Computed values

According to DFT-r2SCAN, an In atom (bonded to 6 O; 2.63 Å from the defect) at interstitial H (charge -1; as a hydroxyl; nearest metals Zn at 2.2 Å, In at 2.4 Å, In at 2.6 Å, Zn at 2.7 Å and Zn at 2.8 Å) in amorphous In-Ga-Zn oxide (In:Ga:Zn = 2:1:3) (remark: not checked against measurements; a learned potential made the glass; it may ionize in a larger cell; metals trap two of the electrons, and in HSE06 such forms are almost never as stable as charge +1; without the cell's charged background, about 0.2 eV higher per unit of positive charge; with the core hole its sign may differ) has an initial-state In 1s core-level shift (CLS) from the mean In binding energy in the defect-free film of -0.29 eV and an In 1s binding energy shift in the initial-state approximation, relative to the same atom without the defect of -0.01 eV.
According to DFT-r2SCAN, an In atom (bonded to 6 O; 3.73 Å from the defect) at an O vacancy holding one H (charge +1; as H on metal; the missing O was bonded to 1 In, 1 Ga and 1 Zn; nearest metals Ga at 1.8 Å, Zn at 1.9 Å, In at 2.3 Å, Ga at 3.2 Å and Ga at 3.5 Å) in amorphous In-Ga-Zn oxide (In:Ga:Zn = 3:2:1) (remark: not checked against measurements; a learned potential made the glass; without the cell's charged background, about 0.2 eV higher per unit of positive charge; with the core hole its sign may differ) has an initial-state In 1s core-level shift (CLS) from the mean In binding energy in the defect-free film of 0.11 eV and an In 1s binding energy shift in the initial-state approximation, relative to the same atom without the defect of -0.04 eV.
According to DFT-r2SCAN, an In atom (bonded to 5 O; to 6 O without the defect; 2.23 Å from the defect) at an O vacancy (charge +2; the missing O was bonded to 3 In and 1 Zn; nearest metals In at 2.0 Å, Zn at 2.2 Å, In at 2.2 Å, In at 2.9 Å and Zn at 3.1 Å) in amorphous In-Ga-Zn oxide (In:Ga:Zn = 10:1:1) (remark: not checked against measurements; a learned potential made the glass; includes a lasting rearrangement of the glass; without the cell's charged background, about 0.2 eV higher per unit of positive charge; with the core hole its sign may differ) has an initial-state In 1s core-level shift (CLS) from the mean In binding energy in the defect-free film of 0.35 eV and an In 1s binding energy shift in the initial-state approximation, relative to the same atom without the defect of 0.46 eV.
At the DFT-r2SCAN level, an In atom (neighbours O at 2.09, 2.11, 2.25 and 2.35 Å; H at 1.73 Å; nearest metal In at 3.15 Å; 1.73 Å from the defect) at an O vacancy with one H 2.5 Å away (charge -1; as H on metal; the missing O was bonded to 3 In; the metals nearest to the vacant site are In at 1.6 Å, In at 1.9 Å, In at 2.2 Å, Ga at 3.2 Å and In at 3.5 Å) in amorphous In-Ga mixed oxide with a molar In-to-Ga ratio of 1:1 (remark: not checked against measurements; a learned potential made the glass; metals trap two of the electrons, and in HSE06 such forms are almost never as stable as charge +1; without the cell's charged background, about 0.2 eV higher per unit of positive charge; with the core hole its sign may differ) shows an initial-state In 1s core-level shift (CLS) from the mean In binding energy in the defect-free film of 0.00 eV and an In 1s binding energy shift in the initial-state approximation, relative to the same atom without the defect of -0.01 eV.